We ran r²SCAN on P63mc GaN containing 2.7×10²¹ cm⁻³ of Sn_N substitutional defects (6.25% of N sites) (periodic neutral impurities, r2SCAN lattice of the undoped host, spin-orbit coupling neglected) (remark: not checked against measurements) and found that its calculated band center of the third-lowest majority-spin impurity band in the gap above the VBM is 2.22 eV, its calculated bottom of the third-lowest majority-spin impurity band in the gap (above the valence band edge) is 1.44 eV, its calculated top of the third-lowest majority-spin impurity band in the gap (above the valence band edge) is 2.88 eV, its band filling of the third-lowest majority-spin defect band in the gap is 78 %, its share on Sn of the third-lowest majority-spin impurity band in the gap is 36 % and its share on Sn's neighbors of the third-lowest majority-spin impurity band in the gap is 27 %.